MoRe3S4Te4 (R3m), Sb substituting for Mo, 1 in 4 by DFT (PBEsol) => electronic DOS in a window of about ±0.4 eV centered on the Fermi energy 0.280 states/eV per atom